Simulation summary

thermal atomic layer deposition of Mo on Mo(110) from MoOCl₃ and CH₃OH, with MoOCl₃ dosed first, doses: 10 Pa for 2 s then 100 Pa for 10 s, with 5 s purges by a mean-field microkinetic model on r²SCAN+rVV10//rev-vdW-DF2 (worse than guessing on published processes) (remark: this model missed its lab check; saturation is unsure, as dense layers rebuild the surface; no growth of Mo; that may be false, as this functional puts deposition too far uphill; not yet steady) => net Mo loading per cycle at T = 100 °C 0.00 atoms/nm²